Simulation summary

- ordered W$_{0.5}$Mo$_{0.5}$ (space group Imma, #74): r2SCAN stiffness coefficient c$_{44}$ 173 GPa, stiffness coefficient c$_{55}$ 128 GPa, stiffness coefficient c$_{66}$ 129 GPa
- Mg2RuIrSn4 (space group Amm2): r2SCAN stiffness coefficient c$_{44}$ 33.8 GPa, stiffness coefficient c$_{55}$ 35.8 GPa, stiffness coefficient c$_{66}$ 80.2 GPa
- CsHgAsSe3 (space group P21/c): r2SCAN+rVV10 stiffness coefficient c$_{44}$ 9.8 GPa, stiffness coefficient c$_{55}$ 6.3 GPa, stiffness coefficient c$_{66}$ 1.5 GPa, stiffness coefficient c$_{15}$ -3.2 GPa, stiffness coefficient c$_{25}$ -1.4 GPa, stiffness coefficient c$_{35}$ 6.2 GPa
- Rb$_2$PdC$_2$ (rubidium palladium carbide) (space group P-3m1, #164): r2SCAN stiffness coefficient c$_{11}$ 36.8 GPa, stiffness coefficient c$_{12}$ 18.1 GPa, stiffness coefficient c$_{13}$ 10.2 GPa, stiffness coefficient c$_{33}$ 234 GPa, stiffness coefficient c$_{44}$ 4.9 GPa, stiffness coefficient c$_{14}$ -2.5 GPa
- La2Pd6Sb (space group C2/m): r2SCAN stiffness coefficient c$_{44}$ 20.3 GPa, stiffness coefficient c$_{55}$ 33.5 GPa, stiffness coefficient c$_{66}$ 35.8 GPa, stiffness coefficient c$_{15}$ 1.8 GPa, stiffness coefficient c$_{25}$ -11.4 GPa, stiffness coefficient c$_{35}$ 3.1 GPa
- Ba$_3$SrY$_8$Cu$_4$O$_{20}$ (space group Pm, #6): r2SCAN stiffness coefficient c$_{11}$ 191 GPa, stiffness coefficient c$_{12}$ 69.2 GPa, stiffness coefficient c$_{13}$ 93.7 GPa, stiffness coefficient c$_{22}$ 293 GPa, stiffness coefficient c$_{23}$ 79.7 GPa, stiffness coefficient c$_{33}$ 243 GPa
- VF$_5$ (vanadium fluoride) (space group P2$_1$2$_1$2$_1$, #19): r2SCAN+rVV10 stiffness coefficient c$_{11}$ 35.4 GPa, stiffness coefficient c$_{12}$ 6.1 GPa, stiffness coefficient c$_{13}$ 7.5 GPa, stiffness coefficient c$_{22}$ 32.9 GPa, stiffness coefficient c$_{23}$ 7.1 GPa, stiffness coefficient c$_{33}$ 29.6 GPa
- SrLaAgS3 (space group Cmcm): r2SCAN+rVV10 (remark: elastically unstable) stiffness coefficient c$_{44}$ -5.1 GPa, stiffness coefficient c$_{55}$ 29.8 GPa, stiffness coefficient c$_{66}$ 35.9 GPa
- intermetallic La$_5$Sn$_2$Bi (space group I4/mcm, #140): r2SCAN stiffness coefficient c$_{11}$ 84.1 GPa, stiffness coefficient c$_{12}$ 22.7 GPa, stiffness coefficient c$_{13}$ 30.2 GPa, stiffness coefficient c$_{33}$ 58.0 GPa, stiffness coefficient c$_{44}$ 27.5 GPa, stiffness coefficient c$_{66}$ 25.4 GPa
- RhPd2Pt5 (space group Fmmm): r2SCAN stiffness coefficient c$_{11}$ 382 GPa, stiffness coefficient c$_{12}$ 203 GPa, stiffness coefficient c$_{13}$ 148 GPa, stiffness coefficient c$_{22}$ 312 GPa, stiffness coefficient c$_{23}$ 195 GPa, stiffness coefficient c$_{33}$ 376 GPa
- intermetallic TiV$_5$ (space group P-1, #2): r2SCAN stiffness coefficient c$_{24}$ -0.1 GPa, stiffness coefficient c$_{25}$ -0.4 GPa, stiffness coefficient c$_{26}$ -16.1 GPa, stiffness coefficient c$_{34}$ 0.8 GPa, stiffness coefficient c$_{35}$ -1.1 GPa, stiffness coefficient c$_{36}$ 5.8 GPa
- In2Se5 (space group I4/m): r2SCAN+rVV10 stiffness coefficient c$_{11}$ 57.9 GPa, stiffness coefficient c$_{12}$ 3.1 GPa, stiffness coefficient c$_{13}$ 13.4 GPa, stiffness coefficient c$_{33}$ 89.0 GPa, stiffness coefficient c$_{44}$ 13.3 GPa, stiffness coefficient c$_{66}$ 18.6 GPa